Calculations on Na5Li3S4 in Pm with r2SCAN yield a formation energy of -1.33 eV atom⁻¹.